{"formula": "baddeleyite-type HfO2", "case": "N_O–H_i complex, at the O site with 3 Hf neighbors (average distance 2.08 Å), spin moment 0 μB in the +2 charge state and 1 μB in the +1 charge state", "xc": "HISS + one-dimensional multiphonon theory with HSE06 coupling", "remark": "a lower electronic state was found; one charge is never the lowest (negative U); the carrier changes its orbital on the way; one vibration describes it poorly; the host also self-traps holes; such values missed their lab check badly, and real capture can be far faster", "direct multiphonon hole capture cross-section at room temperature, charge state +1 [cm²]": 3e-21}